Computed values

AuBTe$_2$ (I-42d, tetragonal) by HSE06+D3 -> computed least direct gap 1.58 eV, computed band gap with spin-orbit coupling 1.36 eV, density 8.50 g/cm³, energy above competing phases 234 meV/atom